Simulation summary

At the r2SCAN+rVV10 with HSE06 band edges level, Bi on S's site in Ge4Se3S (P-1) (an ordered alloy) (remark: this method missed its lab check) shows a highest stable charge of 1 e and a lowest stable charge of -1 e.
At the RPBE on r2SCAN geometries level, a recoiling N atom in Si3N4 (β-Si3N4 structure, on a threefold axis, bonded to 3 Si, 182-atom cell at 0 K, kicked along [-0.96 1 -0.04 0.97], 15° from pointing at a bonded neighbour, on a line that passes 0.5 Å from the Si atom 1.7 Å ahead, one trajectory after a recoil of 42.8 eV) (remark: not checked against measurements) shows a potential energy over the perfect crystal's (at the trajectory's highest frame) of 32.42 eV.
At the HSE06 level, Mg on Ga's site next to interstitial H in zinc-blende GaP (F-43m) (charge -1, spin 1/2, about Cs symmetry, nucleus: Ga with 4 P at 2.34 to 2.37 Å and 1 H at 2.61 Å, 3.88 Å from the atom with the most spin, mean of 2 alike) (remark: this charge is never the stable one; the isotropic part lacks core polarization) shows a principal ⁶⁹Ga hyperfine value (smallest in size) of 139 MHz, a principal ⁶⁹Ga hyperfine value (middle in size) of 140 MHz and a principal ⁶⁹Ga hyperfine value (largest in size) of 145 MHz.
According to HSE06 on r2SCAN geometries, a recoiling Se atom in WSe2 (2H polytype, bonded to 3 W, 150-atom cell at 0 K, at r2SCAN+rVV10's lattice, kicked along [-1 0.24 0.76 0.03], 38° from pointing at a bonded neighbour, on a line that passes 1.0 Å from the Se atom 3.1 Å ahead, one trajectory after a recoil of 27.1 eV) (remark: not checked against measurements) has an energy stored in the relaxed damage of 6.91 eV.
At the PBEsol level, Sc,P-codoped polar orthorhombic HfO2 (Pca2₁) with 3.12% Sc and 3.12% P on the cation sites (zero pressure, one Hf30ScPO64 SQS) shows a mean static permittivity (at fixed strain) of 22.7, a static permittivity along the long axis a (at fixed strain) of 20.0, a static permittivity along b (at fixed strain) of 24.2 and a static permittivity along the polar axis c (at fixed strain) of 23.9.
At the r2SCAN level, the S_i defect in dititanium nitride (No. 136) (energetically preferred kick-out site, S on the N site with the N atom pushed off-lattice, S coordinated by 6 Ti, S2 molecule as S source) (remark: not checked against measurements; the lowest interstitial has a host atom off its site, which may take a high barrier to reach; in the undisturbed crystal it would dissolve less, bind to vacancies more strongly and perhaps move faster) shows a solution energy (without zero-point energy) of -0.76 eV and a solution energy (with zero-point energy) of -0.70 eV.
According to r2SCAN ΔSCF on r2SCAN+rVV10 geometries, a C atom (bonded to 3 H and N; one of 6 alike) of intact adsorbed In(NMe2)3 on amorphous InGaZnO4 with 6.9 OH groups/nm² (adsorbed at a surface density of 0.86 × 10¹⁴ per cm²) (remark: not checked against measurements; one small patch, and a learned potential made the glass; the surface is metastable, as it has a lower form) has a core-level C 1s binding-energy shift (relative to C bonded to 3 H and N in gaseous In(NMe2)3) of -0.30 eV, an initial-state part of the C 1s shift (relative to C bonded to 3 H and N in gaseous In(NMe2)3) of 0.92 eV and a final-state (screening) part of the C 1s shift (relative to C bonded to 3 H and N in gaseous In(NMe2)3) of -1.22 eV.
At the PW6B95-D3(BJ)//ωB97X-D3(BJ) level, the reactant adduct in the vapor-phase ligand-exchange step TaI5 + SiH(CH3)3 → TaHI4 + SiI(CH3)3 (singlet spin state) (remark: not checked against measurements) shows an enthalpy at 298 K relative to the separated reactants of -59.4 kJ/mol.
According to r2SCAN, the recoil ejection of AlO from the surface of initially bare Al(111), then modified (added O: 7.3 per nm²) (kick along the outward normal to the group AlO as a whole with ligands that it shared with its neighbours, which has 8 Al-Al, 1 Al-O and 2 O-Al bonds to the surface and whose Al lies 0.70 Å below the highest atom, 0.83 nm² cell at 0 K) has a mean length of its Al-Al bonds to the surface (before the kick) of 2.86 Å, a length of its Al-O bond to the surface (before the kick) of 1.82 Å, a mean length of its O-Al bonds to the surface (before the kick) of 1.81 Å, a Al-O bond length within the group (before the kick) of 1.82 Å, a total Bader charge of the group (before the kick) of -0.33 e and a Bader charge of the kicked Al (before the kick) of 1.40 e.
According to DD-RSH-CAM, interstitial P in ZrSiO4 (I41/amd) (remark: a lower state may be missing; the guest may have taken a host atom's site; an unsure finite-size correction; this method missed its lab check) has a transition level above valence band (+5/+3) of 3.95 eV and a transition level below conduction band (+5/+3) of 4.05 eV.
According to HSE06, Be on Si's site next to N on C's site in 4H-SiC (P63mc) (4H polytype, charge 0, spin 1/2, on the hexagonal site of C and the hexagonal site of Si, about Cs symmetry, nucleus: Si with 4 C at 1.86 to 1.89 Å, 1.86 Å from the atom with the most spin) has a net spin on the atom (in its Voronoi cell) of 0.001 electrons, a net s spin on the atom (in its PAW sphere) of -0.003 electrons, a net p spin on the atom (in its PAW sphere) of -0.007 electrons and a net d spin on the atom (in its PAW sphere) of 0.008 electrons.
According to LAK on r2SCAN geometries, a Zn atom (bonded to 4 O; 3.88 Å from the defect) at an O vacancy with one H 3.7 Å away (charge -1; as H on metal; the missing O was bonded to 4 Zn; the metals nearest to the vacant site are Zn at 1.3 Å, Zn at 1.7 Å, Zn at 1.7 Å, Zn at 2.8 Å and In at 3.3 Å) in amorphous In-Zn oxide (In:Zn = 1:3) (remark: such values missed their lab check; a learned potential made the glass; it may ionize in a larger cell; metals trap two of the electrons, and in HSE06 such forms are almost never as stable as charge +1; includes a lasting rearrangement of the glass) has a quadrupole coupling C_Q of ⁶⁷Zn of 19.5 MHz.
According to HSE06 ΔSCF on r2SCAN geometries, a metal with a share of the trapped electrons at an O vacancy holding one H (charge -1; with two electrons trapped on metals) in amorphous 4:1:1 indium-gallium-zinc oxide (remark: not checked against measurements; a learned potential made the glass; most sites may ionize in a larger cell; some sites aren't minima in HSE06; some sites include a lasting rearrangement of the glass; most sites are probably less stable than at charge +1) has a scatter (1σ) of the core-level Ga 2p binding-energy shift (over 9 sites where that is Ga) of 0.21 eV and a scatter (1σ) of the core-level In 3d binding-energy shift (over 33 sites where that is In) of 0.27 eV.
According to DD-r2SCAN, a V_O-V_Zr pair in ordered Hf0.5Zr0.5O2 (No. 7) (O site, CN = 2 Hf + 2 Zr, ⟨d⟩ = 2.19 Å, M = 0 μB (q = +2) and 1 μB (q = +1), metastable geometry for q = +1) (remark: a lower electronic state was found; one vibration describes it poorly; the carrier changes its orbital on the way; such barriers missed their lab check, and real ones can be far lower) has a Marcus capture barrier (electron capture at charge +2) of 0.12 eV.
At the r2SCAN with half a core hole level, an O atom (neighbours Ga at 1.83 Å (which has 4 O), Ga at 1.87 Å (4 O), In at 2.00 Å (5 O)) in amorphous 2:3:1 indium-gallium-zinc oxide (pristine, quenched model 4, 1 eV broadening, energies calibrated against the measured ZnO peak) (remark: not checked against measurements; a learned potential made the glass) shows a peak cross-section of the O K-edge absorption (1st of 2 peaks) of 1.40 Mb and a peak cross-section of the O K-edge absorption (2nd of 2 peaks) of 0.74 Mb.
According to HSE06-D3(BJ)//r2SCAN+rVV10, the reaction Cl* + H* → HCl(g) (recombinative desorption) at neighbouring atoms of two dimers in one row (Si-Cl and Ge-H) on Si0.75Ge0.25(001)-(2×1) with H background coverage around the reaction site, fully strained to Si (−1.0%) (2.36 nm² surface cell) (remark: r2SCAN+rVV10 missed its lab check on barriers; a lower path may exist; one random arrangement of the alloy; the saddle may be that of another motion) has an activation barrier of 2.77 eV, a reverse barrier (from the adsorbed products) of 0.11 eV and an overall barrier (largest rise from any state to a later one, desorption included) of 2.92 eV.
According to DD-PBE0 on HSE06 geometries, a Ta_Sn-Zn_Sn pair in cassiterite (tin dioxide) (charge +1, spin 1, about C1 symmetry, nucleus: Sn with 6 O at 2.02 to 2.21 Å, 3.69 Å from the atom with the most spin) has a net spin on the atom (in its Voronoi cell) of -0.007 electrons.
According to RPBE on r2SCAN geometries, dissolved Nb in RhSi (Pnma) (rich limits set by the pure elements or spontaneous vacancies, ignoring other compounds) (remark: the same calculation in r2SCAN missed its lab check; may not be converged with the cell's size; this route is in doubt) has an equilibrium activation energy of diffusion by Rh vacancies, from its most stable site (Rh-rich) of 6.08 eV and an equilibrium activation energy of diffusion by Rh vacancies, from its most stable site (Si-rich) of 3.37 eV.
According to HSE06 on r2SCAN+rVV10 geometries, bilayer In2S3 in the α-In2Se3 structure with oppositely polarized layers (tetrahedral sides inward, AcBbA BcCaB stacking) (under a normal load of 8 GPa, stacking sequence read from the bottom, uppercase = anion) (remark: not checked against measurements; a layer's own planes slip at some shifts, so it may keep its form only by symmetry) has a valence band maximum relative to the vacuum above (at 0.33 of the way from Γ to M) of -7.768 eV, a share of the valence band maximum on layer 1 from the bottom of 100 %, a share of the valence band maximum on layer 2 from the bottom of 0.00 %, a conduction band minimum relative to the vacuum above (at Γ) of -5.884 eV, a share of the conduction band minimum on layer 1 from the bottom of 42 % and a share of the conduction band minimum on layer 2 from the bottom of 58 %.
At the PBEsol ΔSCF on r2SCAN geometries level, S on O's site next to Sc on Hf's site in monoclinic HfO2 (P21/c) (charge -1, on the O site with 3 Hf at 2.04 to 2.14 Å, atom: Hf with 6 O at 2.10 to 2.20 Å and 1 S at 2.37 Å, 2.4 Å from the defect) (remark: such values missed their lab check, which had only other elements; the frozen core may make Hf's shifts 10 to 20% too large) shows a core-level Hf 4f binding-energy shift (relative to the perfect crystal) of -0.44 eV.
At the PBEsol level, the band of the antisymmetric deformation of CH3 bonded to Si (6 modes per cell) at the reacting site after the step Ge-H* + SiMe3(NMe2) → Ge-SiMe3* + HNMe2 on hydrogen-terminated germanium (111) with one hydrogen atom on every surface atom (cell area 1.2 nm²) (remark: not checked against measurements; the product may have lower forms) shows an infrared intensity (per cell, field normal to the surface) of 5.1 km/mol.
According to PBEsol, germanium atoms randomly occupying aluminum lattice sites in nickel monoaluminide (No. 221) (12% of Al sites, equivalent to 6.1 per 100 total lattice sites) has a root-mean-square displacement of the atoms from their lattice sites of 0.03 Å and a largest principal strain against the perfect crystal at equal volume (in any cell, uncertain by up to 2 points) of 0.4 %.
According to RPBE on rescaled r2SCAN geometries, interstitial He in WN (Pm-3m) (most stable site, He next to 6 N, He taken from He gas) (remark: not checked against measurements) has a solution energy (without zero-point energy) of 1.75 eV and a solution energy (with zero-point energy from r2SCAN) of 1.88 eV.
At the DD-PBE0 on HSE06 geometries level, a Ga_Zr-V_O pair in baddeleyite (zirconia) (charge -2, spin 1/2, on the O site with 3 Zr at a mean 2.09 Å, about C1 symmetry, nucleus: Zr with 6 O at 2.11 to 2.26 Å, with the most spin) shows a net spin on the atom (in its Voronoi cell) of 0.422 electrons.
At the DD-PBE0 on HSE06 geometries level, the Co_i defect in zinc blende Si0.5Ge0.5 (an ordered alloy, charge 0, spin 3/2, about Td symmetry, nucleus: Ge with 4 Si at 2.40 Å, 4.81 Å from the atom with the most spin, mean of 4 alike) shows a net spin on the atom (in its Voronoi cell) of 0.001 electrons.
According to binary-encounter-Bethe (BEB) theory on G0W0 levels//ωB97X-D3(BJ), gaseous SiH3Cl (name: chlorosilane) (remark: not checked against measurements) has an electron energy at the peak of the ionization cross section of 64 eV.
At the RPBE on r2SCAN geometries level, Ta diffusing by the vacancy mechanism in niobium carbide (No. 225) (substituting for Nb, as a complex with a vacant Nb site) (remark: the same calculation in r2SCAN missed its lab check; the ideal crystal is unstable in this method) shows an activation energy of diffusion at a fixed vacancy concentration of 5.02 eV.
At the HSE06 on r2SCAN geometries level, an O atom (bonded to 1 In, 2 Ga and 1 Zn; 2.46 Å from the defect) at an O vacancy holding one H (charge -1; as H on metal; the missing O was bonded to 2 In, 1 Ga and 1 Zn; nearest metals Zn at 1.8 Å, Ga at 2.0 Å, In at 2.2 Å, In at 2.6 Å and In at 3.3 Å) in amorphous 3:2:1 indium-gallium-zinc oxide (remark: such values missed their lab check; a learned potential made the glass; it may ionize in a larger cell; metals trap two of the electrons, and in HSE06 such forms are almost never as stable as charge +1; includes a lasting rearrangement of the glass) shows a quadrupole coupling C_Q of ¹⁷O of 3.30 MHz.
At the PBEsol ΔSCF on r2SCAN+rVV10 geometries level, a Cl atom (bonded to 3 Y of the surface) of reacted MoO2Cl2 (split into ClMoO2 (on O and Y) and Cl (on Y)) on fluorinated bixbyite Y2O3(111) with a bridging fluorine density of 3.1 × 10¹⁴ cm⁻² (adsorbed at a surface density of 0.52 × 10¹⁴ per cm²) (remark: not checked against measurements; other products may be lower) shows a core-level Cl 2p3/2 binding-energy shift (relative to Cl bonded to Mo in gaseous MoO2Cl2) of -3.45 eV.
At the RPBE at r2SCAN's lattice level, a V_Ge-H_i pair in α-quartz germanium dioxide (No. 152) (q = -1, point group C1) shows a bond length H-O (at the defect, 72-site cell, one k-point) of 1.025 Å, a distance H···O (to the nearest acceptor that the defect's H faces, 72-site cell, one k-point) of 1.609 Å and a bond length O-O (at the defect, 72-site cell, one k-point) of 1.483 Å.
At the PBEsol level, N diffusion along the bcc W Σ5[001](310) STGB (remark: the same calculation in r2SCAN missed its lab check) shows an activation energy including any defect formation (along [001]) of 1.15 eV, an activation energy including any defect formation (along [1-30]) of 1.36 eV, an activation energy in the easiest direction minus the bulk's of 0.39 eV and an activation energy in the easiest direction minus the bulk's, plus the segregation energy of -1.99 eV.
At the TASK level, N_O-H complex near the a-Al2O3/a-InGaZnO4 interface (in the amorphous Al2O3, 2.7 Å away from interface 1) (remark: one site in one model; shallow levels aren't counted; the passivant doesn't stay bonded at the defect; includes a wider rearrangement of the stack; a more oxidized form may be more stable; its depth differs with its charge) shows a stable charge with the Fermi level at the VBM of amorphous InGaZnO4 of 6 e and a stable charge with the Fermi level at the CBM of amorphous InGaZnO4 of 0.00 e.